[a mean-field microkinetic model on rev-vdW-DF2 (worse than guessing on published processes)] thermal ALD of Ru on Ru(0001) from Ru(acac)3, then H2, doses: 10 Pa for 2 s then 100 Pa for 10 s, with 5 s purges, acac: acetylacetonate (remark: this model missed its lab check; the model has no sink for the precursor's carbon, so any that stays limits growth; self-limited growth, with solid C favoured): net Ru GPC at 200 °C = 0.23 atoms/nm², net Ru GPC at 300 °C = 0.40 atoms/nm², net Ru GPC at 400 °C = 0.43 atoms/nm²